DFT results

Crystal, Space group, System, Method, Remark, Result
amorphous Ga-Zn mixed oxide with a molar Ga-to-Zn ratio of 2:1, -, "O atom (bonded to 2 Ga and 1 Zn; 2.85 Å from the defect) (the lower in coupling of 2 such) at an O vacancy holding two H (charge 0; as two H on metals; the missing O was bonded to 3 Ga; nearest metals Ga at 1.6 Å, Ga at 2.2 Å, Ga at 3.1 Å, Zn at 3.2 Å and Ga at 3.3 Å)", DFT-r2SCAN, such values missed their lab check; a learned potential made the glass, electric quadrupole coupling constant C_Q of the O-17 nucleus 3.18 MHz; quadrupolar asymmetry 0.19
tungsten disilicide (WSi₂), I4/mmm, "Mg in solid solution, chemical-potential range limited by precipitation of the pure elements or by vacancies forming spontaneously, without other compounds as competing phases", RPBE on r2SCAN geometries, the same calculation in r2SCAN missed its lab check; may not be converged with the cell's size; this route is in doubt, "Q (V_Si mechanism, equilibrium, W-rich, from the most stable site) 2.18 eV; equilibrium activation energy Q for diffusion via Si vacancies in the Si-rich limit, measured from its lowest-energy site 2.63 eV"